According to RPBE on rescaled PBEsol geometries, the B step (close-packed, with a triangular microfacet) on the (111) surface of CoSi2 (fluorite structure, unreconstructed, terrace ending in a whole Si-Co-Si layer, one layer high, from the vicinal (110) surface with terraces 4.3 Å wide, third lowest-energy edge termination in PBEsol at midway chemical potentials, whose least coordinated atom is Co with 4 neighbours, with 1 fewer Si atom per period than the crystal and its terraces would have) (remark: such dipoles came out smaller than the few measured ones) has a step dipole moment per period (positive if it lowers the work function) of 0.386 D.